DFT results

r²SCAN ΔSCF predicts that As on Te's site next to a vacancy of Te in zinc-blende CdTe [F-43m] (charge +1, atom: Te with 4 Cd at 2.76 to 2.88 Å, 4.7 Å from the defect) (remark: such values missed their lab check, which had only other elements) has a core-level Te 3d binding-energy shift (relative to the perfect crystal) of 0.42 eV, an initial-state part of the Te 3d shift (relative to the perfect crystal) of 0.42 eV and a final-state (screening) part of the Te 3d shift (relative to the perfect crystal) of 0.00 eV.